ωB97M-V//ωB97X-D3(BJ) run on gaseous Rh(OAc)2⁺, singlet, cation of: bis(acetato)rhodium (remark: a ground state's spin is unsure) finished: ΔE_elec(triplet − singlet) = 0.07 eV
PBE0-D3(BJ)//ωB97X-D3(BJ) run on gaseous ZrCpF2⁻, singlet, anion of: (cyclopentadienyl)difluorozirconium finished: ΔE_elec(triplet − singlet) = 0.11 eV